At the HSE06 level, the (001) surface of Ti2GeO6 in P4_2/mnm (17.6 Å film) shows an electron affinity χ of 3.88 eV.